DFT results

SiO$_2$ on (111) silicon, Si atom (bonded to 1 H at 1.50 Å and 4 O at 1.65 to 1.78 Å; bonded to the added H; 5.1 Å into the amorphous SiO2 from the other interface) at interstitial H (charge -1; 6.0 Å into the amorphous SiO2 from the interface) in a stack / r2SCAN ΔSCF on HSE06 geometries (remark: atoms' shifts narrowly missed their lab check; one small model of the interface; the frozen core made Si's shifts 12% too large in test molecules) / Si 2p core-level shift relative to the same atom in the defect-free structure: -1.98 eV